DFT results

Crystal	Space group	System	Theory	Energy of formation [eV per atom]	measured
B1 S8 V4	F-43m	-	r²SCAN	-1.01	-
Hf1 Li1 Lu1 N1 O5 Ta1	P2_1	-	r²SCAN	-3.05	-
Ir3 Mn1	I4/mmm	-	r²SCAN	-0.24	-
CaTiNb2N5	Cmcm	-	r²SCAN	-1.42	-
B6 Co2 F3 N1 O12	P3	-	r2SCAN+U+rVV10	-2.17	-
Ba2 Fe2 O5	Ama2	-	HSE06	-2.25	-
Mn1 Mo1 O4	Cmcm	-	r²SCAN	-2.13	Mn1 Mo1 O4 (C2/m): formation enthalpy = -1192 kJ/mol (298 K)
La2 Mg3 N4	P2_1/m	no spin	r²SCAN	-1.09	-
α-Ti3O5	-	-	HSE06	-3.13	Ti3O5 (α): formation enthalpy = -2460 kJ/mol (298 K)
Ge1 S4	I4_1/amd	-	r2SCAN+rVV10	-0.06	-
Hf1 Pt6 Sc1	R-3m	-	r²SCAN	-1.15	-
La1 Mo1 N3	Pna2_1	-	r2SCANh	-1.08	-
F3 In1 Ta1	P1	-	r²SCAN	-2.46	-
Bi1 Mn1 Si2	P1	-	r2SCAN+rVV10	-0.12	-
Si2Bi2Se	P3	-	r2SCAN+rVV10	-0.09	-
As3 Fe4 Ge1 Li4	P4mm	-	r²SCAN	-0.41	-